{"formula": "diffusion of the pair of substitutional Mo and a vacancy on Si sites along the (110) twin boundary in MnP-type NiSi", "xc": "DFT-PBEsol", "remark": "not checked against measurements", "point-defect segregation energy from bulk NiSi (negative if exothermic) [eV]": -1.84}
{"formula": "clean InP(110)", "case": "reaction Mg(C5H5)2(g) → MgC5H5* + C5H5* (dissociative adsorption; MgC5H5 goes to the In atom and C5H5 to the P atom) at two top atoms that face each other across a trough (bare In and bare P), 1.47 nm² cell", "xc": "r2SCAN+rVV10", "remark": "this method missed its lab check on barriers; a lower path may exist", "Ea from an intermediate [eV]": 1.28, "energy of the transition state above the separated reactants [eV]": 0.13, "reverse barrier height with respect to an intermediate [eV]": 0.30, "maximum uphill energy along the reaction pathway, from any state to any later one [eV]": 1.28}
{"formula": "monoclinic hafnium oxide", "sg": "P21/c, monoclinic", "case": "(Nb_{Hf} + Sc_{Hf}) complex, charge -1, spin 1/2, about C1 symmetry, nucleus: O with 1 Nb at 1.96 Å, 1 Hf at 2.10 Å and 1 Sc at 2.10 Å, 1.96 Å from the atom with the most spin", "xc": "r2SCAN on HSE06 geometries", "¹⁷O CQ [MHz]": 1.71, "integrated spin magnetization in the atom's Voronoi volume [electrons]": 0.026}
{"formula": "Mg3CdTe4", "sg": "P-43m", "case": "Pd on Mg's site, an ordered alloy", "xc": "DFT-HSE06", "remark": "spin-orbit coupling matters here, and is left out; less sure for a partly filled d or f shell; the host's gap may be too narrow", "(+/0) level relative to the valence band maximum [eV]": 0.40, "(+/0) level's depth below the conduction band minimum [eV]": 2.35, "(0/-) level relative to the valence band maximum [eV]": 1.25, "(0/-) level's depth below the conduction band minimum [eV]": 1.50, "(-/2-) level relative to the valence band maximum [eV]": 2.41, "(-/2-) level's depth below the conduction band minimum [eV]": 0.35}
{"formula": "rhombohedral LaAlO3", "sg": "R-3c", "case": "N on O's site, net spin 0 μB at charge +3 and 1 μB at charge +2, in a metastable form at charge +2", "xc": "DFT-r2SCAN", "remark": "it has rearranged away from the named sites; one charge is never the lowest (negative U); one vibration describes it poorly; such barriers missed their lab check, and real ones can be far lower", "height of the crossing point above the initial-state minimum in the configuration coordinate diagram, hole capture at q = +2 [eV]": 0.44}
{"formula": "Zn and Hf co-doped wurtzite AlN (16.7% and 16.7% of cation sites, respectively)", "case": "(0001) thin film, in-plane biaxial strain +2%, one Al32Zn8Hf8N48 quasirandom supercell, homogeneous ferroelectric switching along the path through the planar h-BN-like configuration", "xc": "HSE06 on r2SCAN+rVV10 geometries", "theoretical band gap (at the transition state) [eV]": 1.98}
{"formula": "near-interface H interstitial in nitrided SiO2/4H-SiC on the polar faces", "case": "depth 0.3 Å in a-SiO2 from interface 2, C-face 4H-SiC(000-1)/nitrided SiO2, binds to 1 N in charge state +1 and to 1 C in charge state -1", "xc": "DFT-HSE06", "remark": "one site in one model; a metastable level; includes a wider rearrangement of the stack; its rebonding leaves an atom further out short of a bond; this method missed its lab check", "optical charge-transition level from charge 0 to -1, relative to the 4H-SiC VBM [eV]": 2.06, "E(q = -1, geometry of q = 0) − E(q = -1, relaxed geometry) [eV]": 0.56, "ΔQ (0/-1) [amu^½ Å]": 3.1}
{"formula": "vapor-phase ligand metathesis of ZrH3F with SiH4 giving ZrH4 and SiH3F", "xc": "collision-limit rate theory on ωB97M-V//ωB97X-D3(BJ)", "remark": "not checked against measurements; no saddle was found, and the real rate may be far lower", "base-10 logarithm of an upper limit to the limiting high-pressure rate constant k∞ in cm³ molecule⁻¹ s⁻¹ at 100 °C": -27.1, "base-10 logarithm of an upper limit to the limiting high-pressure rate constant k∞ in cm³ molecule⁻¹ s⁻¹ at 200 °C": -23.3, "base-10 logarithm of an upper limit to the limiting high-pressure rate constant k∞ in cm³ molecule⁻¹ s⁻¹ at 300 °C": -20.8, "base-10 logarithm of an upper limit to the limiting high-pressure rate constant k∞ in cm³ molecule⁻¹ s⁻¹ at 400 °C": -19.1}
{"formula": "SiO2(101) (α-cristobalite, single SiOH: 4.9 nm⁻²)", "case": "C atom (in C13H17O4Zr; bonded to H, 2 C and Zr; C-C 1.49 to 1.53 Å, C-Zr 2.30 Å) of the adsorbed product of the step O-Zr(MeCp)2(OMe)* + O3 → O-Zr(MeCp)(OMe)(MeCpO3)* (earlier: Zr(MeCp)2Me(OMe) binds at O-H and loses Me as CH4), surface concentration Γ = 0.61 nm⁻²", "xc": "r2SCAN+rVV10", "remark": "the product may have lower forms", "C–H bond length [angstrom]": 1.09, "vertical offset Δz from the highest non-H atom of the pre-adsorption surface [angstrom]": 2.7}
{"formula": "layered hexagonal (held flat) ZnO with Ca on 8.33% of the cation sites", "case": "clamped to the wurtzite phase's (0001) plane at +1% biaxial strain, one quasi-random Zn44Ca4O48 cell", "xc": "r2SCAN+rVV10", "effective coordination number (ECN) of Zn": 3.3, "mean interatomic distance from Zn to its bonded neighbors [angstrom]": 1.910, "effective coordination number (ECN) of Ca": 4.6, "mean interatomic distance from Ca to its bonded neighbors [angstrom]": 2.177, "effective coordination number (ECN) of O": 3.3, "mean interatomic distance from O to its bonded neighbors [angstrom]": 1.920}
{"formula": "B-niobium pentoxide", "case": "Nb-site vanadium", "xc": "r2SCAN with HSE06 band edges", "remark": "a further charge may be stable; this method missed its lab check", "maximum stable charge state [e]": 0.00}
{"formula": "titanium substituted for silicon at the Σ11 (113)[1-10] symmetrical tilt grain boundary in fluorite-structured NiSi2", "case": "Si substitutional site, 3.1 Å off the boundary plane, 1 solute/0.72 nm²", "xc": "DFT-r2SCAN", "remark": "not checked against measurements", "impurity segregation energy with respect to a substitutional lattice site in bulk NiSi2 (negative if bound) [eV]": 0.56}
{"formula": "oxygen vacancy in amorphous In–Hf–Zn–O (In:Hf:Zn = 3:1:2)", "case": "EF − E_CBM = 0, Δμ = 0 with respect to ½O2", "xc": "DFT-r2SCAN", "remark": "a learned potential made the glass; not checked against measurements; some of its traps are shallow in r2SCAN, and may ionise in a larger cell; at some sites another trap is over 1 eV lower", "SD of E_form over sites (charge state 0) [eV]": 0.72}
{"formula": "baddeleyite (zirconia)", "case": "As_{Zr}, net spin moment: 1 μB for charge 0, 0 μB for charge -1", "xc": "DFT-r2SCAN", "remark": "one charge is never the lowest (negative U)", "ΔQ (0/-1) [amu^½ Å]": 2.05, "largest single-atom relaxation between charge states 0 and -1 [angstrom]": 0.24}
{"formula": "the gas-phase ligand exchange ReF6 + BCl3 → ReClF5 + BCl2F", "xc": "ωB97X-D3(BJ)", "transition-state entropy at 298 K and 1 bar (relative to the separated reactants, doublet path, step 1 of 2) [J/(mol K)]": -167.0, "zero-point contribution to the transition-state enthalpy (relative to the separated reactants, doublet path, step 1 of 2) [kJ/mol]": 6.0}
{"formula": "Si28B6P4O75 glass (a borophosphosilicate with Si, B and P in the atomic proportions 14:3:2)", "case": "reaction P=O + H2 → P(H)-OH of one molecule with one P=O bond, at one 1.45 Å bond picked as typical, with the attacked P bonded to O at 1.45, O at 1.57, O at 1.57 and O at 1.58 Å, and the double bond's O to 1 P, before the molecule comes", "xc": "r2SCAN+rVV10", "remark": "the glass is a bond-switching model", "net charge on the attacked P by Bader partitioning [e]": 3.77, "Bader net atomic charge q(O) of the double-bond oxygen [e]": -1.46}
{"formula": "RuO4 on clean Pd(111)", "case": "molecular adsorption, coverage 0.95 nm⁻²", "xc": "rev-vdW-DF2", "remark": "the same calculation in r2SCAN+rVV10 missed its lab check", "ΔE_ads (negative means binding) [eV]": -2.03}
{"formula": "Al2O3 on cation-terminated In0.5Ga0.5As(001)", "case": "O atom (bonded to 3 Al at 1.70 to 1.93 Å; 5.0 Å from the defect's centre; 5.2 Å into the amorphous Al2O3 from the interface) at an O vacancy (charge 0; 0.8 Å into the amorphous Al2O3 from the interface) in a stack", "xc": "PBEsol ΔSCF on HSE06 geometries", "remark": "atoms' shifts narrowly missed their lab check; one small model of the interface; the alloy is an ordered stand-in; atoms move off their sites", "O 1s core-level shift (CLS) referenced to the same atom in the defect-free cell [eV]": -0.07, "O 1s core-level shift in the initial-state approximation, with respect to the same atom in the absence of the defect [eV]": -0.04, "final-state contribution to the O 1s core-level shift relative to the same atom without the defect [eV]": -0.03}
{"formula": "the aqueous equilibrium [In(C2H3O2)2(H2O)4]⁺ + C2H3O2⁻ ⇌ [In(C2H3O2)3(H2O)3] + H2O", "case": "ligand, in any protonation state: acetate", "xc": "ωB97M-V/C-PCM//B3LYP-D4 with no outer waters", "remark": "the same calculation in ωB97M-V/SMD missed its lab check", "log10 of the stability constant at 25 °C": 15.2}
{"formula": "otherwise clean AlN(10-10) surface", "case": "reaction NH2* + H* → NH* + H2(g) (elimination from an adsorbed fragment; the group's H leaves with the other site's H) at two bonded surface atoms (Al-NH2 and N-H), 1.23 nm² supercell", "xc": "RPBE//r2SCAN+rVV10", "remark": "not checked against measurements; the initial surface has a lower form; the surface rearranged as it relaxed", "E_rxn to the isolated products, best site sampled [eV]": 3.58}
{"formula": "hydroxylated α-Al2O3(0001), with 15.3 bridging OH per nm²", "case": "reaction O-H* + InCp → O-In* + CpH (first ligand exchange), 1.37 nm² cell", "xc": "RPBE//r2SCAN+rVV10", "remark": "r2SCAN+rVV10 missed its lab check on barriers", "activation energy from the adsorbed state [eV]": 1.52, "ΔETS (vs. separated reactants) [eV]": 1.81, "reverse activation energy relative to the adsorbed products [eV]": 0.89, "overall barrier height including desorption, max(Ej − Ei) over all states i and later states j [eV]": 1.81}
{"formula": "additional palladium atom in the amorphous ZrB2 matrix", "case": "relaxed from the largest voids, site-averaged", "xc": "RPBE on r2SCAN geometries", "remark": "the same calculation in r2SCAN missed its lab check; a learned potential made the glass; single hops understate the barrier to diffusion", "lowest single-hop migration barrier [eV]": 2.03, "solution energy at the transition state of the lowest-barrier hop (bulk Pd reference) [eV]": 1.67}
{"formula": "ZnSe (space group F-43m) doped with Cu to 1.4×10²¹ cm⁻³ (6.25% substitution of Zn)", "case": "periodic neutral impurities, r2SCAN lattice of the undoped host, spin-orbit coupling neglected", "xc": "HSE06 on r2SCAN geometries", "remark": "not checked against measurements; unreliable, as the coarse k-mesh may polarize the carriers falsely", "valence band edge spin splitting (minority minus majority) [eV]": 0.256, "conduction band edge spin splitting (minority minus majority) [eV]": 0.007}
{"formula": "an N dangling bond (backed by two Si) with added F near the interface of Si3N4 on the polar faces of GaN", "case": "5.4 Å into the amorphous Si3N4 from interface 1, the Ga face, (0001), of GaN against Si3N4", "xc": "DFT-HSE06", "remark": "one site in one model; the passivant doesn't stay bonded at the defect; the defect moves or rebonds away from this site", "total spin magnetic moment (q = -1) [μB]": 1, "nearest-neighbor distance of the F atom, to Si, charge state -1 [angstrom]": 1.597, "IAO-based partial atomic charge on F at total charge -1 [e]": -0.53, "Hirshfeld spin moment of the N atom carrying the most spin, charge state -1 [μB]": 0.64}
{"formula": "Sn impurity in a Σ3 [1-10](112) symmetric tilt boundary of FCC Rh", "case": "dopant on Rh site, 2.83 dopant atoms/nm²", "xc": "DFT-r2SCAN", "nearest-neighbor Sn-Rh distance (shortest) [angstrom]": 2.63, "Sn solute Bader net charge [e]": 0.89, "change in grain boundary normal expansion with respect to the clean boundary [angstrom]": 0.12}
{"formula": "amorphous mixed oxide of indium, gallium and zinc in the atomic proportions 2:1:3", "case": "O atom (bonded to 2 In, 1 Ga and 1 Zn; 3.10 Å from the defect) at an O vacancy (charge 0; the missing O was bonded to 1 In, 1 Ga and 1 Zn; nearest metals Ga at 1.7 Å, Zn at 1.7 Å, In at 2.2 Å, In at 3.0 Å and Zn at 3.3 Å)", "xc": "DFT-r2SCAN", "remark": "such values missed their lab check; a learned potential made the glass", "¹⁷O QCC (C_Q) [MHz]": -1.44, "asymmetry parameter of the nuclear quadrupole interaction": 0.68}
{"formula": "N on O's site near the interface of amorphous SiO2 on amorphous InGaZnO4", "case": "6.5 Å into the amorphous InGaZnO4 from interface 1, at a site bonded to 1 Ga + 1 In + 1 Zn", "xc": "DFT-r2SCAN", "remark": "one site in one model; includes a wider rearrangement of the stack; its depth differs with its charge; the same calculation in HSE06 missed its lab check", "U_eff (q = +1) [eV]": -0.44, "U_eff (q = 0) [eV]": -0.11}
{"formula": "H_i in the interface region of Al2O3 on As-terminated GaAs(001)", "case": "GaAs side, 1.0 Å from interface 2, where Al2O3 meets the lower As-terminated (001) surface of GaAs, binds to 1 As in charge state +1 and to 1 As in charge state -1", "xc": "HISS", "remark": "one site in one model; a metastable level in HSE06; the same calculation in HSE06 missed its lab check", "trap energy ET − EV for the +1/0 transition, with respect to the GaAs valence band [eV]": 1.58, "trap energy ET − EV for the 0/-1 transition, with respect to the GaAs valence band [eV]": 0.75}
{"formula": "gaseous Mo(acac)3", "case": "name: tris(acetylacetonato)molybdenum", "xc": "ωB97M-V//ωB97X-D3(BJ)", "remark": "spin-contaminated", "anion energy change on optimisation from the neutral molecule's geometry [eV]": -0.10}
{"formula": "Mo (molybdenum)", "sg": "Im-3m, cubic", "case": "ordered alloy with V substituting for 1 of 16 Mo atoms, Mo15V (Pm-3m), neutral cell, [100] uniaxial tension with lateral and shear stresses relaxed", "xc": "DFT-r2SCAN", "lateral strain normal to both the tensile axis and [010] at 1% elongation [%]": -0.2, "lateral strain normal to both the tensile axis and [010] at 2.5% elongation [%]": -0.6, "lateral strain normal to both the tensile axis and [010] at 5% elongation [%]": -1.2, "lateral strain normal to both the tensile axis and [010] at 7.5% elongation [%]": -1.8, "lateral strain normal to both the tensile axis and [010] at 10% elongation [%]": -2.4, "lateral strain normal to both the tensile axis and [010] at 12.5% elongation [%]": -3.2}
{"formula": "β-Si3N4(0001) with 6.0 NH2 and 6.0 NH per nm²", "case": "band of the wag of NH2 bonded to Hf and Si (mixed with the twist of NH2 bonded to Hf and Si; the higher in wavenumber of 2 such; one mode per cell) at the reacting site before the step N-H* + N-Hf(NH2)3* → (N)2Hf(NH2)2* + NH3 (earlier: HfCl4 binds at N-H and loses Cl as HCl, then NH3 replaces the grafted group's Cl with NH2, releasing HCl (three times)), 1.5 nm² cell", "xc": "DFT-PBEsol", "remark": "not checked against measurements", "infrared intensity I⊥ (per cell, field perpendicular to the surface plane) [km/mol]": 23}
{"formula": "bulk CuBr", "sg": "F-43m", "case": "etch reaction CuBr(s) + PMe3(g) → CuBr(PMe3)(g)", "xc": "ωB97M-V//r2SCAN+rVV10", "remark": "only r2SCAN+rVV10 has a lab check's verdict", "overall reaction energy per atom removed [eV]": 0.19}